Within rev-vdW-DF2, HCHO* → CH2* + O* on the N-terminated ε-TaN(10-11) surface is found to have a C-O distance in the transition state (breaking bond) of 1.99 Å, a magnitude of the transition state's imaginary frequency (rigid slab) of 523 cm-1, a net Bader charge on the adsorbate in the transition state of -1.35 e and a zero-point correction to the forward barrier of -0.09 eV.
the gas-phase dissociative ionization e⁻ + InMe2(NMe2) → InMe2 + NMe2⁺ (rearranged) + 2 e⁻ was studied in r2SCAN-D4//ωB97X-D3(BJ) (remark: not checked against measurements), where its thermochemical threshold energy at 0 K equals 8.42 eV.